Simulation summary

When NaCl-type CaO with 1 Be substituted for Ca per 16 formula units (R3m, fully optimized at zero pressure, pseudocubic axes ordered a ≤ b ≤ c, single-domain fixed-cell response at 0 K) is calculated with DFT (LDA) (remark: not checked against measurements), the dielectric constant along c between fields of ±1 MV/cm is 13.8, the polarization change ΔP from 0 to 1 MV/cm along the stiffer of the ±c directions is 1.13 μC/cm², the capacitive energy density on charging to 1 MV/cm along +c or −c, whichever is dielectrically stiffer is 0.56 J/cm³, the P(1 MV/cm) − P(0) along c in the softer sense is 1.13 μC/cm² and the ESD at 1 MV/cm (along c, softer polarity) is 0.57 J/cm³. When interstitial Ir in 4H-SiC (P63mc) (4H polytype, charge +3, atom: Ir with 6 C at 2.18 to 2.21 Å and 6 Si at 2.20 to 2.69 Å, part of the defect) is calculated with HSE06 ΔSCF on r2SCAN geometries (remark: such values missed their lab check, which had only other elements; the frozen core may make Ir's shifts too large), the Ir 4f XPS chemical shift vs. Ir on the Si site (q = +1) is 1.65 eV. We ran DLPNO-CCSD(T)/CBS//B3LYP-D4 plus ωB97M-V/SMD solvation on the transformation of HOCl plus GeH(SiH$_3$)$_3$ into HCl plus GeH(SiH$_3$)$_2$(OSiH$_3$) under aqueous conditions (undissociated species, c = 1 mol/L, pure H2O as implicit solvent only) (remark: checked against only a few measurements) and found that its Gibbs free energy of reaction at 25 °C is -325.1 kJ mol⁻¹. When a defect pair of a C substitutional on Al and a C substitutional on O (C$_\text{Al}$–C$_\text{O}$) in alpha-aluminum oxide (charge 0, C1 symmetry, local vibrational mode: the 3rd highest of 3) is calculated with HSE06 at r2SCAN's lattice (remark: its lab check passed, but had no case like this), the harmonic frequency is 1007 cm-1. When the reaction O-H* + Si2Cl6 → O-Si(SiCl3)Cl2* + HCl (first ligand exchange; SiCl3 = trichlorosilyl) on dried amorphous SiO2, with strained, exposed Si and 1.4 free OH per nm² (1.45 nm² supercell) is calculated with r2SCAN+rVV10 (remark: one patch of a glass that a learned potential made), the top of the slab's occupied states referenced to vacuum before the step is -8.00 eV, the lowest unoccupied energy level of the starting slab with respect to vacuum is -2.22 eV, the slab HOMO energy vs. vacuum after reaction (any gas-phase product removed) is -7.85 eV and the vacuum-aligned lowest empty level of the slab after reaction and purge of any gaseous product is -2.10 eV. We ran PBEsol on HSE06 geometries on a vanadium substitutional on Zn in wurtzite zinc(II) oxide (No. 186) (charge +1, spin 1, about C3v symmetry, nucleus: V with 4 O at 1.91 to 1.92 Å, part of the defect and with the most spin) (remark: transition-metal guests' couplings missed their lab check; the orbital term is left out, and may be large) and found that its isotropic part of the ⁵¹V A tensor is -90.3 MHz and its ⁵¹V anisotropic hyperfine coupling constant b (A$_∥$ = A$_{iso}$ + 2b) is 7.27 MHz. When the etch step (*NH)2(*O)Si(OH) + HF(g) + HF(g) → (*NH)(*O)SiF(OH) + *NH2 + HF(g) (HF breaking the Si-N back bond, with a second HF as the proton's relay) on amorphous Si2N2O with 1.7 NH2, 3.4 OH and 3.4 NH per nm² (at the Si that starts bonded to O at 1.62, O at 1.66, N at 1.70 and N at 1.73 Å, whose 1.73 Å bond breaks, 1.18 nm² cell) is calculated with rev-vdW-DF2//r2SCAN+rVV10 (remark: not checked against measurements; one patch of a glass that a learned potential made; one site of one small amorphous model; the surface is metastable, as it has a lower form), the energy change on co-adsorbing the two unreacted molecules (negative means bound) is -1.68 eV. When Ce(NCS)(H$_2$O)$_7$²⁺ (aq) (dodecahedral, doublet, ligand bound by 1 N; ligand, in any protonation state: thiocyanate) is calculated with B3LYP-D4/C-PCM with no outer waters, the bond length r(O-H) at the H bearing the most positive charge is 0.971 Å, the zero-point vibrational energy (ZPVE) is 457.7 kJ mol⁻¹ and the number of atoms coordinated to Ce is 8. We ran r2SCAN+rVV10 on a Pca2_1 HfO$_2$ (101) slab in vacuum (8 cation layers) (polar c axis, coverage of 1 HF per 36 Å² on each face) (remark: not checked against measurements; includes the effect of the field from its faces' net charge; the bare film is only metastable; it may have no barrier to the lower form; only metastable) and found that its ΔE$_{ads}$ per HF vs. the bare slab (exothermic if negative) is -3.100 eV. When gaseous Y(allyl)3 (name: tris(allyl)yttrium) is calculated with binary-encounter-Bethe (BEB) theory on Hartree-Fock orbitals with an ωB97M-V threshold (remark: not checked against measurements), the electron-impact ionisation rate coefficient for Maxwellian electrons at kT = 2 eV is 1.7e-15 m³/s, the electron-impact ionisation rate coefficient for Maxwellian electrons at kT = 3 eV is 9.4e-15 m³/s, the electron-impact ionisation rate coefficient for Maxwellian electrons at kT = 5 eV is 4.7e-14 m³/s and the electron-impact ionisation rate coefficient for Maxwellian electrons at kT = 10 eV is 2.1e-13 m³/s. When a top Cu atom (originally bonded to 3 Cl) carrying 1 Me2amd (the surface has 1 Cl fewer; Me2amd = N,N'-dimethylacetamidinate) on (110) CuCl surface (1.60 nm² surface cell) is calculated with r2SCAN+rVV10 (remark: the whole slab distorted, so it may not be the real surface), the q$_{Bader}$(Cu) is 0.56 e, the Σq_Bader over the ligands is -0.40 e, the outward atomic displacement of Cu is -0.02 Å, the shortest Cu–surface bond length is 2.16 Å and the remaining back-bond count of the Cu atom to the surface is 1. When atomic sulfur adsorbed on the (0001) surface of ruthenium metal (No. 194) (close-packed type A step with a fourfold microfacet, unreconstructed (01$\bar{1}$9) vicinal slab, step types alternating between A and B, terraces of mean width 10.5 Å, 8.1 Å of step length per S atom, step-bound S in the fcc position forming bonds to Ru atoms, 1 in the step edge and 2 in the terrace) is calculated with DFT (PBEsol), the height h above the ideal (unrelaxed) step edge is 1.68 Å, the in-plane offset Δx from the unrelaxed step edge in the step-down direction is -1.50 Å and the nearest S–Ru separation is 2.31 Å. We ran rev-vdW-DF2 on a bilayer of H-MoSTe (Te-Mo-S from the bottom) on H-MoSTe (S-Mo-Te from the bottom) sliding from AbA BcB to AbA CaC stacking (sites lettered from the bottom, anions in capitals) (remark: not checked against measurements) and found that its lattice constant (fixed at the monolayer value) is 3.342 Å, its Δ(V$_{vac}$,top − V$_{vac}$,bottom) is 43.5 mV, its switchable 2D polarisation (half the magnitude of the change in vertical dipole per unit area) is 0.192 pC/m, its 2D elastic coefficient C11 for an individual layer is 110.9 N/m and its 2D elastic coefficient C12 for an individual layer is 23.5 N/m. When the band of the Si-H stretch of SiH bonded to three Si (one mode per cell) at the reacting site before the step O-H* + O-HfCl3* → (O)2HfCl2* + HCl (earlier: HfCl4 binds at O-H and loses Cl as HCl) on Si(100)-(2×1) surface made up of H–Si–Si–OH dimers with all OH groups on one side of the row (cell area 1.2 nm²) is calculated with DFT (PBEsol) (remark: not checked against measurements; rough, from few k-points), the infrared intensity per cell, sum of the two in-plane polarizations is 8.0 km/mol. When a defect pair of a Hf substitutional on Al and a Li substitutional on Al (Hf$_\text{Al}$–Li$_\text{Al}$) in 2H-aluminum nitride (energetically preferred configuration in each charge state) is calculated with hybrid DFT (HSE06) (remark: not checked against measurements), the ε(0/-1) − E$_{VBM}$ at ΔV/V = -1.5% (hydrostatic) is 1.258 eV, the ε(0/-1) − E$_{VBM}$ at ΔV/V = +1.5% (hydrostatic) is 1.288 eV, the (0/-1) charge transition level above the VBM at -2% biaxial strain in the (001) plane is 1.511 eV, the (0/-1) charge transition level above the VBM at +2% biaxial strain in the (001) plane is 1.054 eV, the Fermi level above E$_V$ at which the stable charge state changes between 0 and -1, for the lowest-energy defect orientation at -1% strain under uniaxial stress along [100] is 1.326 eV and the Fermi level above E$_V$ at which the stable charge state changes between 0 and -1, for the lowest-energy defect orientation at +1% strain under uniaxial stress along [100] is 1.228 eV. When an In atom (bonded to 6 O at 2.14 to 2.28 Å) (the higher in coupling of 2 such) in In-Zn-O in the amorphous phase (In:Zn at. ratio 2:1) (defect-free, melt-quenched sample 6) is calculated with r2SCAN with semicore states (remark: such values missed their lab check, which had only other elements; a learned potential made the glass), the QCC C_Q for In-115 is 202 MHz. When Re6 cluster on defective freestanding 1L-MoS$_2$, with 1 of every 16 top-face S atoms missing (adsorbed without reacting with the surface) is calculated with rev-vdW-DF2 (remark: the same calculation in r2SCAN+rVV10 missed its lab check; the flat form isn't level), the energy of the heaped or upright form relative to the flat-lying form is -1.68 eV. We ran dielectric-dependent r2SCAN hybrid on r2SCAN geometries on substitutional Ti on the C site at the 90° Shockley partial dislocation in carbon (No. 227) (Burgers vector 1/6⟨112⟩, line along ⟨110⟩, glide plane (111), core structure: glide set, with the double-period reconstruction, one defect per 10.1 Å of line) (remark: the same calculation in r2SCAN missed its lab check in Si) and found that its E$_b$ to the dislocation (q = 0, E$_b$ > 0 attractive) is 4.14 eV. We ran harmonic transition-state theory on RPBE//rev-vdW-DF2 on the Langmuir–Hinshelwood reaction of H$_2$O* with O* giving 2 OH* on Si/Ti-terminated Ti$_5$Si$_3$(0001) (remark: the program warned about an electronic state; an adsorbed atom has sunk below the surface; the barrier may be too low, as DFT didn't follow the whole path) and found that its log10 of the forward rate constant in site⁻¹ s⁻¹ at 200 °C and unit coverages is 6.4, its log10 of the forward rate constant in site⁻¹ s⁻¹ at 300 °C and unit coverages is 7.4 and its log10 of the forward rate constant in site⁻¹ s⁻¹ at 400 °C and unit coverages is 8.1. We ran HSE06 ΔSCF on HSE06+D3(BJ) geometries on a Hf atom (bonded to 6 O at 2.01 to 2.18 Å; 2.2 Å from the defect's centre; 6.0 Å into the amorphous HfO2 from the interface) at an O vacancy (charge +2; 6.4 Å into the amorphous HfO2 from the interface) in a stack of amorphous HfO$_2$ film on a monolayer of WSe$_2$ (remark: atoms' shifts narrowly missed their lab check; one small model of the interface; includes a wider rearrangement of the stack; an unsure alignment; atoms move off their sites; the defect has rebonded away from its first site; the frozen core made Hf's shifts 21% too large in test molecules) and found that its Hf 4f core-level shift relative to the same atom in the defect-free structure is 0.41 eV. When the reaction Y-O + NH3 → Y-NH2 + H-O of one molecule with one Y-O bond in amorphous Y2O3 (at one 2.16 Å bond picked as typical, with the attacked Y bonded to 6 O, and the leaving O to 4 Y at angles of 87°, 100° and 105° to the bond) is calculated with r2SCAN on r2SCAN+rVV10 geometries (remark: not checked against measurements; a learned potential made the glass; other bonds change too; the search is unsure in glasses with a metal; includes a lasting rearrangement of the glass), the energy of the pre-reaction complex relative to the gas-phase molecule and the bare glass is 1.84 eV. We ran RPBE//rev-vdW-DF2 on the reaction MoOCl3* → MoCl3* + O* on Mo(110) precovered with 10.7 O per nm² (1.12 nm² cell) (remark: the layer rearranges into a higher form than its reference, and a lower one may exist; an adsorbed state may be short-lived; it may split as it lands; a ligand has nearly left the adsorbed molecule; the layer has a lower arrangement that the search missed; the barrier may be far too high, as the path may not begin at the reactant's lowest pose; only an estimate, as no saddle converged) and found that its barrier height from the adsorbed reactant to the transition state is 1.95 eV. When AlCl3 adsorbed on Al/Sc-terminated Al3Sc(111) precovered with 4.3 N(CH3)2 per nm² (1.16 nm² cell) is calculated with rev-vdW-DF2 (remark: this method missed its lab check on clean surfaces; the layer rearranges into a higher form than its reference, and a lower one may exist; it binds differently on the clean surface), the change in adsorbate binding energy from the clean surface (positive = weakened, negative = strengthened) is 0.52 eV. We ran r2SCAN+rVV10 on one N2 molecule in Hf$_2$Si$_2$O$_5$N$_2$ with an amorphous structure (lowest-energy solute site in one amorphous cell, centred 2.42 Å from the nearest atom of the solute-free host, minimum solute–host separation r(N–O) = 2.57 Å) (remark: not checked against measurements; a learned potential made the glass) and found that its solution energy E$_{sol}$ (gas-phase reference, negative = bound) is 0.26 eV and its ΔZPE of dissolution is 0.05 eV. We ran RPBE on Cu substituting for Al at the Σ7 (321)[-111] symmetric tilt grain boundary in CsCl-type NiAl (1.09 solute atoms per nm²) (remark: not checked against measurements) and found that its segregation energy relative to the equivalent site in bulk NiAl (negative if bound), most stable site is -0.32 eV. When the oxidative addition of N$_2$H$_4$ to Pt(CH$_3$)$_2$(cod) in the gas phase, giving Pt(CH$_3$)$_2$(NH$_2$)$_2$(cod) (cod: 1,5-cyclooctadiene) is calculated with ωB97X-D3(BJ), the q(Pt) (Hirshfeld, reactant 1) is 0.36 e, the length of the reacting N–N bond in the second reactant is 1.42 Å, the bond order (Mayer) of the second reactant's N-N bond involved in the reaction is 1.08 and the q$_{Hirshfeld}$(N) at the reaction site in reactant 2 is -0.23 e. When a vacancy of O next to a vacancy of O in HfZrO4 (Pc) (on the O site with 2 Hf + 1 Zr neighbours at a mean 2.11 Å and the O site with 2 Hf + 2 Zr neighbours at a mean 2.19 Å, net spin 1 μB at charge -1 and 0 μB at charge -2, in a metastable form at charge -1) is calculated with DFT (r2SCAN) (remark: one charge is never the lowest (negative U); the host also self-traps holes; such values missed their lab check), the luminescence band width at 0 K for capture of a hole by the defect with charge -2 is 0.39 eV. We ran LAK on r2SCAN geometries on an O atom (bonded to 4 Zn; 3.10 Å from the defect) at an O vacancy holding two H (charge +2; as one H on metal and a hydroxyl; the missing O was bonded to 4 Zn; nearest metals Zn at 1.7 Å, Zn at 2.0 Å, Zn at 2.2 Å, Zn at 2.6 Å and In at 3.1 Å) in amorphous In-Zn oxide (In:Zn = 1:5) (remark: such values missed their lab check; a learned potential made the glass; includes a lasting rearrangement of the glass) and found that its electric quadrupole coupling constant C_Q of the O-17 nucleus is 3.05 MHz. When the reaction Al(CH3)3* → Al(CH3)2* + CH3* on Al-terminated θ-CuAl2(001) precovered with 2.2 Me-amd per nm² (1.83 nm² cell, Me-amd: N,N'-dimethylacetamidinate) is calculated with optB88-vdW//rev-vdW-DF2 (remark: the same calculation in rev-vdW-DF2 missed its lab check on clean surfaces' barriers; the layer has a lower arrangement that the search missed), the barrier height from the adsorbed reactant to the transition state is 0.45 eV, the E$_a$ of the reverse step, with the products adsorbed apart as the reference is 0.76 eV and the E$_a$,app (from the gas-phase reactant) is -0.87 eV. We ran DFT (r2SCAN) on a Ga atom (with a share of the trapped electrons; neighbours O at 1.85, 1.86 and 1.95 Å; nearest metal Zn at 2.45 Å; 1.65 Å from the defect) at an O vacancy (charge 0; the missing O was bonded to 1 Ga and 2 Zn; nearest metals Zn at 1.6 Å, Zn at 1.6 Å, Ga at 1.6 Å, Zn at 3.2 Å and Zn at 3.4 Å) in amorphous Ga-Zn oxide (Ga:Zn = 1:5) (remark: such values missed their lab check; a learned potential made the glass) and found that its ⁷¹Ga NMR quadrupolar coupling parameter C_Q is 17.8 MHz and its asymmetry η$_Q$ of the quadrupole coupling tensor is 0.64. When a complex of one oxygen vacancy and 2 fluorine atoms near the interface of orthorhombic-phase HfO$_2$(100) on amorphous SiO$_2$ (d = 0.3 Å from interface 1, in the o-HfO$_2$ region) is calculated with DFT (r2SCAN) (remark: one site in one model; not checked against measurements), the ΔE$_r$ of passivation by F$_2$ gas (ΔE$_r$ < 0 exothermic), E$_F$ = midgap of orthorhombic HfO$_2$ is -8.22 eV and the passivation reaction energy (negative if exothermic) from 2 HF, releasing H2 (Fermi level at mid-gap of orthorhombic HfO2) is -2.59 eV. When an O atom (bonded to 3 In; 3.47 Å from the defect) at an O vacancy with one H 2.5 Å away (charge -1; as H on metal; the missing O was bonded to 2 In and 1 Ga; the metals nearest to the vacant site are In at 1.4 Å, Ga at 1.6 Å, In at 2.2 Å, In at 3.2 Å and In at 3.5 Å) in amorphous multicomponent oxide with In, Ga and Zn cations in a mole ratio of 10:1:1 is calculated with DFT (r2SCAN) (remark: such values missed their lab check; a learned potential made the glass; metals trap two of the electrons, and in HSE06 such forms are almost never as stable as charge +1), the electric quadrupole coupling constant C_Q of the O-17 nucleus is 4.59 MHz and the asymmetry η$_Q$ of the quadrupole coupling tensor is 0.80.